First-principles data

PtPdCl4 (Pc) / DFT (PBEsol) / volume 24.2 Å³/atom
PbGe2C (P3m1), at 0.5 gigapascals / rev-vdW-DF2 / volume 19.5 Å³/atom
ordered Ba0.5Sr0.5ZrO3 (P4/mmm) / PET-MAD-S 1.6 (machine-learned potential) / volume 14.5 Å³/atom
Cu7Ni (Cmmm) / DFT (PBE) / volume 11.7 Å³/atom